Calculated properties

crystal	case	theory	remark	binding energy offset of the tantalum 4f7/2 photoemission peak from the substrate's own peak [eV]
clean, distorted cubic TaN(100) surface	surface Ta atom (bonded to H and 5 N; 0.5 Å below the adsorbate-free surface's top heavy atom) beside adsorbed atomic H, surface coverage 0.65 nm⁻²	PBEsol ΔSCF on r2SCAN+rVV10 geometries	its lab check passed, but had no case like this; the thin slab distorts; the surface is metastable, as it has a lower form; the slab is probably too thin, so it may be 0.4 eV off	-0.40